Calculated properties

monoclinic gallium(III) oxide, substitutional K on the Ga site (K_Ga), Ga_oct site, defect charge -2
functional: DFT (r2SCAN)
minimum principal value of the onsite force-constant tensor Φ_ii of the potassium atom: 7.7 eV/Å²
intermediate principal on-site spring constant k_mid of potassium: 12.3 eV/Å²
largest eigenvalue of the on-site force-constant matrix of K: 13.5 eV/Å²